Relaxed structures from a DFT study of atomic Br adsorbed on Al-terminated Al3Ti(110) precovered with 8.6 Br per nm²

They can include metastable forms and reference structures, such as a clean host or a free molecule. Learned potentials proposed many of the starting structures, and made any amorphous part.

A slab (Al66Br12Ti18), relaxed in rev-vdW-DF2 with the first 48 atoms held:
96
Lattice="10.842 0 0 -2.7105 12.9145 0 0 0 25" pbc="T T F"
Al 1.355 2.152 6
Al 4.066 2.152 6
Al 6.776 2.152 6
Al 9.487 2.152 6
Al -1.355 6.457 6
Al 1.355 6.457 6
Al 4.066 6.457 6
Al 6.776 6.457 6
Al -1.355 10.762 6
Al 1.355 10.762 6
Al 4.066 10.762 6
Al 6.776 10.762 6
Al 0 0 7.355
Ti 2.711 0 7.355
Al 5.421 0 7.355
Ti 8.132 0 7.355
Ti 0 4.305 7.355
Al 2.71 4.305 7.355
Ti 5.421 4.305 7.355
Al 8.132 4.305 7.355
Al 0 8.61 7.355
Ti 2.711 8.61 7.355
Al 5.421 8.61 7.355
Ti 8.131 8.61 7.355
Al 1.355 2.152 8.71
Al 4.066 2.152 8.71
Al 6.776 2.152 8.71
Al 9.487 2.152 8.71
Al -1.355 6.457 8.71
Al 1.355 6.457 8.71
Al 4.066 6.457 8.71
Al 6.776 6.457 8.71
Al -1.355 10.762 8.71
Al 1.355 10.762 8.71
Al 4.066 10.762 8.71
Al 6.776 10.762 8.71
Ti 0 0 10.066
Al 2.711 0 10.066
Ti 5.421 0 10.066
Al 8.132 0 10.066
Al 0 4.305 10.066
Ti 2.71 4.305 10.066
Al 5.421 4.305 10.066
Ti 8.132 4.305 10.066
Ti 0 8.61 10.066
Al 2.711 8.61 10.066
Ti 5.421 8.61 10.066
Al 8.131 8.61 10.066
Al 9.512 2.141 11.348
Al 1.34 2.148 11.364
Al -1.344 6.422 11.383
Al 1.369 6.481 11.422
Al 6.756 6.45 11.351
Al 1.338 10.772 11.384
Al 4.06 10.771 11.377
Al 4.042 2.181 11.511
Al 6.805 2.174 11.513
Al 4.055 6.491 11.481
Al -1.357 10.733 11.528
Al 6.769 10.733 11.515
Ti 5.386 4.379 12.743
Ti 8.094 8.517 12.698
Al 0.019 0.004 12.822
Ti 0 4.295 12.8
Al -0.018 8.537 12.822
Al 5.398 8.548 12.815
Ti 2.682 8.653 12.778
Ti -0.002 12.903 12.79
Ti 5.455 12.882 12.783
Al 5.441 0.048 12.882
Al 2.705 4.407 12.889
Al 8.113 4.392 12.874
Al 9.299 2.144 13.896
Al 1.573 2.159 13.93
Al 1.322 10.73 14.045
Al 4.133 10.703 14.043
Al 1.146 6.38 14.127
Al 6.67 6.476 14.06
Al 9.358 6.528 14.117
Al 3.792 0.967 14.947
Al -1.069 11.795 14.938
Al 6.563 11.759 14.908
Al 7.178 0.882 14.984
Br 5.583 2.948 14.982
Br 8.136 9.698 14.993
Al 4.276 5.424 15.052
Br 2.884 7.656 15.291
Br -0.034 3.046 15.643
Br -0.584 6.63 16.361
Br 0.498 10.295 16.354
Br 4.934 10.379 16.393
Br 6.166 6.5 16.492
Br 8.183 12.533 16.725
Br 3.004 4.54 16.818
Br 3.706 0.83 17.239
Br 7.507 1.065 17.263
